DFT results

Task: estimate the r²SCAN+SOC result for conduction electrons in Sr2CrO5 [C2/m] (remark: The undoped crystal's own electrons and holes change the coefficient by 10 μV/K or more up to 10¹⁸ per cm³ at 600 K and up to 10¹⁹ at 900 K, and the second set's often at heavier doping and lower temperature too. Those values, of which some even have their sign reversed, hang on the gap, and on giving electrons and holes the same relaxation time. r2SCAN usually makes a gap too narrow. HSE06 gives these bands a gap of 2.13 eV; The electrons are so heavy that they may hop rather than move in bands, which the calculation assumes).
Answer: Seebeck coefficient at 600 K (doping 1e+18 per cm³) -828 μV/K, Seebeck coefficient at 600 K (doping 1e+19 per cm³) -654 μV/K, Seebeck coefficient at 600 K (doping 1e+20 per cm³) -455 μV/K and Seebeck coefficient at 600 K (doping 1e+21 per cm³) -256 μV/K

Q: What does r²SCAN+rVV10 and r²SCAN give for AgC3O2N4H3 [P-1]?
A: The strongest infrared line is 1603 cm-1, the strongest infrared line's intensity is 888 km/mol, the total infrared intensity is 2402 km/mol and the highest polar longitudinal frequency is 3220 cm-1.

Q: What does r²SCAN+rVV10 give for As2P [C2/m] (T = 300 K)?
A: The median speed (heat carriers along the best direction) is 2.4 km/s and the median lifetime (heat carriers along the best direction) is 23 ps.

Q: What does r²SCAN+rVV10 give for KSbCl6 [C2/c] (remark: without LO-TO splitting)?
A: The top optical phonon is 346 cm-1.

Q: What does r²SCAN+SOC give for marcasite-type ruthenium diarsenide [Pnnm] (remark: The undoped crystal's own electrons and holes change the coefficient by 10 μV/K or more up to 10¹⁸ per cm³ at 600 K and up to 10²⁰ at 900 K, and the second set's often at heavier doping and lower temperature too. Those values hang on the gap, and on giving electrons and holes the same relaxation time. r2SCAN usually makes a gap too narrow. HSE06 gives these bands a gap of 0.97 eV)?
A: The undoped Seebeck coefficient (300 K) is 313 μV/K, the undoped Seebeck coefficient (600 K) is 92 μV/K and the undoped Seebeck coefficient (900 K) is 21 μV/K.

Q: What does r²SCAN+rVV10 and r²SCAN give for ZnInGaTe3S [P1]?
A: The largest longitudinal e is 0.22 C/m², the largest longitudinal d is 4.6 pC/N, the largest shear d is 7.2 pC/N, the size of hydrostatic d is 0.8 pC/N, the largest longitudinal g is 46.4 mV m/N and the largest thickness coupling k2 is 0.7 %.

Q: What does DFT-r2SCAN give for Pb2TmSbO6 [R-3]?
A: The volume is 14.1 Å³/atom.

Task: estimate the DFT-HSE06 result for Sn(BF4)2 [C2/m].
Answer: electronic permittivity 2.33, refractive index 1.53, birefringence 0.050, reflectance below the gap 0.044 and electronic polarisability 9.39 Å³ per formula unit

Task: estimate the HSE06+SOC result for holes in ScSnSe3 [Cmc21].
Answer: highest power factor over relaxation time (300 K) 0.050 ×10¹⁰ W/(m K² s), highest power factor over relaxation time (600 K) 0.15 ×10¹⁰ W/(m K² s) and highest power factor over relaxation time (900 K) 0.19 ×10¹⁰ W/(m K² s)

Task: estimate the r²SCAN+SOC result for conduction electrons in BaCu2P2S6 [P-1].
Answer: Seebeck coefficient at 300 K (doping 1e+18 per cm³) -572 μV/K, Seebeck coefficient at 300 K (doping 1e+19 per cm³) -375 μV/K, Seebeck coefficient at 300 K (doping 1e+20 per cm³) -191 μV/K and Seebeck coefficient at 300 K (doping 1e+21 per cm³) -57 μV/K

Task: estimate the DFT-r2SCAN result for Y2Be2GeO7 [P-42_1m].
Answer: rms displacement at 298 K (O, c) 0.070 Å and rms displacement at 298 K (O, perpendicular to c) 0.077 Å

Task: estimate the DFT-r2SCAN result for AlGeP [P3m1] (at 300 K).
Answer: lattice thermal conductivity within one 100 nm grain (a) 24 W/(m K), lattice thermal conductivity within one 100 nm grain (b) 24 W/(m K) and lattice thermal conductivity within one 100 nm grain (c) 7.7 W/(m K)

Task: estimate the r²SCAN+U result for NiV2O6 [P-1] (at 600 K).
Answer: lattice thermal conductivity within one 100 nm grain (a) 2.9 W/(m K), lattice thermal conductivity within one 100 nm grain (b) 2.6 W/(m K) and lattice thermal conductivity within one 100 nm grain (c) 2.9 W/(m K)

Task: estimate the HSE06+SOC result for holes in NaBa2IO6 [Fm-3m].
Answer: Seebeck coefficient at 300 K (doping 1e+18 per cm³) 763 μV/K, Seebeck coefficient at 300 K (doping 1e+19 per cm³) 565 μV/K, Seebeck coefficient at 300 K (doping 1e+20 per cm³) 368 μV/K and Seebeck coefficient at 300 K (doping 1e+21 per cm³) 178 μV/K

Q: What does r²SCAN+U give for La2ScTiO6 [P2_1/c]?
A: The net moment is 0.10 μB/atom.

Q: What does DFT-r2SCAN give for Ba3ZnTiWO9 [P6_3mc] (remark: signs depend on the cell's orientation)?
A: The second-harmonic coefficient (d33) is -1.94 pm/V and the second-harmonic coefficient (d31) is 1.04 pm/V.